compound  symmetry  theory  remark  mixing energy relative to In$_6$NPSb$_4$ and Ga$_6$NPSb$_4$ in the Pmm2 structure [meV/atom]
InGa$_5$NPSb$_4$  Pmm2  hybrid DFT (HSE06)  doubtful: the cell and its end members may not have kept one structure  -36.59